PbB2O3F2 (P31m), sheet, 1 layer
functional: HSE06 hybrid DFT
remark: doubtful
conduction band minimum below the vacuum level: 7.03 eV

monoclinic MnNiS4 (manganese nickel sulfide) (No. 12), 2D sheet, 1-layer
functional: HSE06 hybrid DFT
conduction band minimum below the vacuum level: 5.40 eV